Simulation summary

Na3LiBe4Sb4 (space group I4mm) by HSE06 hybrid DFT -> energy of formation -0.2 eV/atom
Al3 Ga1 In1 Sb5 (space group Cm) by DFT (PBEsol) -> energy of formation -0.1 eV/atom